Computed values

Compound & Symmetry & Case & Method & Remark & Result \\
\hline
layered hexagonal AlN alloyed with B (16.7% of the cation sublattice), flat layers imposed & - & ε$_{xx}$ = ε$_{yy}$ = -1% referred to the wurtzite phase's (0001) plane, one SQS realization, Al$_{40}$B$_{8}$N$_{48}$ & PBEsol & not checked against measurements & a-axis lattice constant 2.995 Å; c-axis lattice parameter 4.878 Å \\
AlMe3 adsorbed on hydroxylated MgO(111), with 13.1 bridging OH per nm² & - & associative (non-dissociative) adsorption at 1.09 nm⁻² & HSE06-D3//r2SCAN+rVV10 & not checked against measurements & E(adsorbate/surface) − E(surface) − ½E(Al2Me6) -1.35 eV \\
180° DW on (010) in o-ZrO$_{2}$ (Pca21) & - & reversed tetragonal pattern, in-register polar layers, locally Pbca, under +1% biaxial strain across the polar axis & r2SCAN+rVV10 & not checked against measurements & calculated band gap (of a single domain, on the supercell's k-mesh) 4.4 eV; calculated band gap (with the walls, on the supercell's k-mesh) 4.3 eV; valence-band edge shift with respect to the single domain -0.01 eV; ΔE$_{c}$ relative to a single domain -0.12 eV \\
loss of Br⁻ from gaseous GeFBr⁻ to give GeF & - & - & ωB97M-V//ωB97X-D3(BJ) & not checked against measurements & energy of dissociation at 0 K 1.51 eV \\
pristine iridium (111) substrate & - & O atom (in CO; bonded to C; one of 2 alike) of reacted CoCp(CO)2 (split into C5H5Co (on Ir) and 2 × CO (on Ir)), at a coverage of 0.98/nm² & PBEsol ΔSCF on r2SCAN+rVV10 geometries & not checked against measurements; other products may be lower & core-level O 1s binding-energy shift (relative to O bonded to C in gaseous CoCp(CO)2, after adding the adsorbate-free surface's work function) -1.19 eV \\
a free-standing (011) film of 8 cation layers cut from non-polar orthorhombic (Pbcn) HfO2 & - & indexed on a 4.9 × 5.7 × 5.2 Å cell, bare & HSE06 on r2SCAN+rVV10 geometries & not checked against measurements & E$_{surf}$ (mean of both faces) 1.7 J/m^2; ΔE$_{tot}$ w.r.t. the bulk P21/c phase 569.8 meV per cation; parent bulk phase energy with the monoclinic (P21/c) bulk set to zero 65.5 meV per cation; abs(E$_{vac}$(top face) − E$_{vac}$(bottom face)) 0.01 eV \\
4H-SiC & P63mc & interstitial O next to interstitial O, 4H polytype, charge 0, Cs symmetry, local vibrational mode: the highest of 4 & HSE06 at r2SCAN's lattice & - & harm. freq. 1212 cm^-1 \\
hexagonal wurtzite ZnO(0001) surface hydroxylated with 5.6 bridge-bonded OH per nm² & - & reaction O-H* + WF6 → O-WF5* + HF (first ligand exchange), surface supercell of 1.08 nm² & r2SCAN+rVV10 & not checked against measurements; a more strongly bound state lies off this path; other bonds change too; the polar slab has an unscreened field & E$_{ads}$ before reaction (negative = bound) -2.94 eV \\
the gas-phase dissociation AlCl2(NMe2) → AlCl(NMe2) + Cl & - & - & ωB97M-V//ωB97X-D3(BJ) & not checked against measurements & bond cleavage energy at 0 K 5.20 eV \\
reaction Mo(PhEt)2* → Mo(cyclo[C(CHCH3)CHCHCHCHCH])(PhEt)* + H* on Mo(110) precovered with 4.6 O per nm² & - & 1.75 nm² cell, PhEt: ethylbenzene & RPBE//rev-vdW-DF2 & the reactant is unbound in this method, so this means little & activation barrier relative to the adsorbed reactant 0.37 eV \\
hydroxylated α-Al$_{2}$O$_{3}$(0001) (15.3 bridging OH/nm²) & - & Cl atom (bonded to Al; accepting 2 H bonds from O; one of 3 alike) of intact adsorbed AlCl3, at a coverage of 0.73/nm² & PBEsol ΔSCF on r2SCAN+rVV10 geometries & its lab check passed, but had no case like this & BE(Cl 2p3/2) relative to E$_{vac}$ of the surface prior to adsorption (single-line experimental calibration) 203.74 eV \\
amorphous HfO2 on amorphous In2O3 & - & mean line of the regular In atoms inside the amorphous In2O3 in a stack & PBEsol ΔSCF on HSE06 geometries & one small model of the interface & ΔE$_{B}$(In 3d) relative to InCl$_{3}$(g) (solid from E$_{VBM}$ of a-In$_{2}$O$_{3}$, gas from E$_{vac}$) -10.33 eV \\
Si(100)-(2×1), with one H on each dimer atom, carrying the product of Si-H* + RuCpEt(CO)2 → Si-RuEt(CO)2* + CpH & - & reaction RuEt(CO)2* + H2 → RuH(CO)2* + C2H6 (with further changes of bonds), 1.18 nm² cell & r2SCAN+rVV10 & - & d$_{TS}$(H–C) of the bond formed in the reaction 1.59 Å; d$_{TS}$(Ru–H) of the bond formed in the reaction 1.72 Å; H-H distance at the transition state, for a bond that the reaction breaks 1.01 Å; d$_{TS}$(Ru–C) of the bond cleaved in the reaction 2.32 Å; lower limit on the imaginary-mode wavenumber at the TS 827 cm^-1; ZPE correction to E$_{TS}$ (reference: separated reactants) 0.13 eV \\
the gas-phase reaction Co(C2Me2)(CO)2(NO) → Co(CO)2(NO) + butyne & - & C2Me2: 2-butyne, butyne: 2-butyne & a collision-limit estimate on ωB97M-V//PBE0-D3(BJ) & not checked against measurements; the functionals disagree widely; spin-contaminated & upper bound on log10(k∞/s⁻¹) at 200 °C 9.9; upper bound on log10(k∞/s⁻¹) at 300 °C 11.4; upper bound on log10(k∞/s⁻¹) at 400 °C 12.4 \\
gas-phase reaction GaMe3 + NH3 → GaMe2(NH2) + CH4 & - & - & CCSD(T)//PBE0-D3(BJ) & not checked against measurements & reaction enthalpy ΔH$_{r}$ at T = 298 K -67.1 kJ/mol \\
the gas-phase dissociative ionization e⁻ + ZrPhCl3 → ZrCl3 + Ph⁺ + 2 e⁻ & - & - & PBE0-D3(BJ)//ωB97X-D3(BJ) & not checked against measurements & thermochemical reaction threshold ΔE(0 K) 11.61 eV \\